Calculated properties

Within DFT-PBEsol, Cs2PbZn2Se4 [C2/m] is found to have an average Se-site bond length (first coordination sphere) of 2.508 Å.
Within DFT-r2SCAN, Ba4SnSiSe8 [Pm] is found to have an average Se-site bond length (first coordination sphere) of 2.393 Å.
Ca2WSe5 [C2] was studied in DFT-r2SCAN, where its average Se-site bond length (first coordination sphere) equals 2.446 Å.